Computed values

Compound, Space group, Functional, N(E_F) including spin-orbit coupling [per eV per atom], Cohesive energy with SOC [eV per atom]
Sc2Ir3Al9, C2/c, DFT (r2SCAN), 0.33, 5.14